Calculations on a Si atom (bonded to 2 H and N, and to 2 O of the surface) of intact adsorbed SiH3(NEt2) on hydroxylated monoclinic HfO2(-111), with 2.3 terminal OH and 2.3 bridging OH per nm² (coverage 0.76 per nm²) with HSE06 ΔSCF on r2SCAN+rVV10 geometries (remark: its lab check passed, but had no case like this) yield an EB(Si 2p3/2) (adsorbate-free surface E_vac = 0, calibrated to one experimental line) of 106.31 eV.
With RPBE ΔSCF on r2SCAN+rVV10 geometries, we obtain for a surface Si atom (bonded to 3 Co and 2 Si, and to I of the adsorbate; 0.1 Å below the adsorbate-free surface's top heavy atom; one of 2 alike) beside intact adsorbed SiI4 on clean CoSi2(111) surface with Si–Co–Si trilayer termination (coverage 0.91 per nm²) (remark: its lab check passed, but had no case like this; at best metastable, as a reacted form is lower) a Si 2p3/2 core-level binding energy relative to EF (calibrated against one experimental peak) of 99.15 eV and a Si 2p3/2 core-level shift with respect to the substrate line of -0.35 eV.
Calculations on a Si atom (in Cl3Si; bonded to 3 Cl, and to Ru of the surface) of the adsorbed product of the step SiCl4 → SiCl3* + Cl* on clean Ru(0001) (coverage 0.99 per nm²) with PBEsol ΔSCF on r2SCAN+rVV10 geometries (remark: its lab check passed, but had no case like this; the product may have lower forms) yield a Si 2p3/2 core-level binding energy relative to EF (calibrated against one experimental peak) of 101.33 eV.
Calculations on a Si atom (in Cl2Si; bonded to 2 Cl, and to 2 O of the surface) of reacted SiCl4 (split into Cl2Si (on O) and 2 × Cl (on Ga)) on bare β-Ga2O3(010) (coverage 0.73 per nm²) with HSE06 ΔSCF on r2SCAN+rVV10 geometries (remark: its lab check passed, but had no case like this; the surface is metastable, as it has a lower form; other products may be lower) yield an EB(Si 2p3/2) (adsorbate-free surface E_vac = 0, calibrated to one experimental line) of 108.78 eV.
With HSE06 ΔSCF on r2SCAN+rVV10 geometries, we obtain for a Si atom (bonded to C and 2 Cl, and to 2 O of the surface) of intact adsorbed Si(nPr)Cl3 on monoclinic ZrO2(-111) hydroxylated to 4.5 bridged OH groups/nm² (coverage 0.75 per nm²) (remark: its lab check passed, but had no case like this; partly dissociated, with a bond stretched by over 18%; at best metastable, as a reacted form is lower; a bond of the surface opens) an EB(Si 2p3/2) (adsorbate-free surface E_vac = 0, calibrated to one experimental line) of 107.18 eV.
With HSE06 ΔSCF on r2SCAN+rVV10 geometries, we obtain for a surface Si atom (bonded to 3 Si, and to C of the adsorbate; 1.6 Å below the adsorbate-free surface's top heavy atom) beside reacted InMe3 (split into C2H7InO (with OH from the slab, with no bond to the surface) and CH3 (on Si)) on Si(111)–OH (one Si–OH bond on each surface Si) (coverage 0.87 per nm²) (remark: its lab check passed, but had no case like this; an idealized termination; other products may be lower) an EB(Si 2p3/2) (adsorbate-free surface E_vac = 0, calibrated to one experimental line) of 103.94 eV and a Si 2p3/2 core-level shift with respect to the substrate line of 0.15 eV.
With r2SCAN ΔSCF on r2SCAN+rVV10 geometries, we obtain for a Si atom (bonded to H and 3 C) of intact adsorbed SiHMe3 on bare TiO2 anatase (101) surface (coverage 0.86 per nm²) (remark: its lab check passed, but had no case like this) an EB(Si 2p3/2) (adsorbate-free surface E_vac = 0, calibrated to one experimental line) of 105.84 eV.
With PBEsol ΔSCF on r2SCAN+rVV10 geometries, we obtain for a Si atom (in Cl4Si2; bonded to 3 Cl and Si) of the adsorbed product of the step O-H* + O-Si(SiCl3)Cl2* → (O)2Si(SiCl3)Cl* + HCl (earlier: Si2Cl6 binds at O-H and loses Cl as HCl; SiCl3 = trichlorosilyl) on hydroxylated α-Al2O3(0001) surface with 15.3 bridging OH groups per nm² (coverage 0.73 per nm²) (remark: its lab check passed, but had no case like this; the product may have lower forms) an EB(Si 2p3/2) (adsorbate-free surface E_vac = 0, calibrated to one experimental line) of 106.90 eV.
Calculations on a surface Si atom (bonded to 3 C, and to S of the adsorbate; 0.1 Å above the adsorbate-free surface's top heavy atom) beside reacted H2S (split into SH (on Si) and H (on C)) on clean 4H-SiC (11-20) (coverage 0.93 per nm²) with HSE06 ΔSCF on r2SCAN+rVV10 geometries (remark: its lab check passed, but had no case like this; other products may be lower) yield an EB(Si 2p3/2) (adsorbate-free surface E_vac = 0, calibrated to one experimental line) of 105.53 eV and a Si 2p3/2 core-level shift with respect to the substrate line of -0.03 eV.